First-principles data

Compound	Space group	Theory	Bulk modulus B [GPa]
Nb2TaMo2	I4/mmm	PET-OMat-S (machine-learned potential)	204